DFT results

Ti2Pt3 in Cmcm; r2SCAN; ρ: 14.51 g cm⁻³; atomisation energy per atom: 6.29 eV per atom; D(E_F): 0.56 per eV per atom